{"formula": "6-atom Ni nanocluster on bare Si-Co-Si-terminated CoSi₂(111)", "xc": "r²SCAN+rVV10", "remark": "this method missed its lab check; reactions weren't searched for, so a lower one may exist", "energy of the surface-bond-breaking configuration relative to the lowest-energy intact configuration [eV]": -0.49}